Simulation summary

InAl2P2As in I-4m2 | PET-OMat-S (machine-learned potential) | formation energy from the elements: -0.44 eV per atom